{"compound": "AlH3(N(CH3)3) adsorbed on Al-terminated Al3Ta(110) precovered with 17.9 Ta per nm²", "system": "slab area 1.4 × 10⁻¹⁴ cm² per cell", "method": "rev-vdW-DF2", "remark": "a bond is so stretched that an adsorbate may be little more than its pieces; an adsorbed state may be short-lived; it may split as it lands", "shortest bond from adsorbate Al to surface Ta [Å]": 2.73, "shortest bond from adsorbate H to surface Ta [Å]": 1.92, "Al-N bond length within the adsorbate [Å]": 2.09, "C-N bond length within the adsorbate [Å]": 1.49, "longest Al-H bond length within the adsorbate [Å]": 1.80}